rev-vdW-DF2//r2SCAN+rVV10 run on amorphous SiO2 with 4.1 OH per nm², reaction C6H4N3* + H2 → benzotriazole + H* at a full inhibitor layer of benzotriazole (bound by benzotriazole + OH* → C6H4N3* + H2O; 2.1 per nm²), 1.45 nm² cell (remark: r2SCAN+rVV10 missed its lab check on layers' densities and losses; one patch of a glass that a learned potential made; the slab has a lower form) finished: reaction barrier from the adsorbed state = 1.57 eV, transition-state energy referenced to the reactants at infinite separation = 1.49 eV, reaction energy from the separated reactants to the adsorbed products = 0.15 eV, ΔE_rxn (separated reactants → separated products) = 0.92 eV, by-product desorption energy = 0.77 eV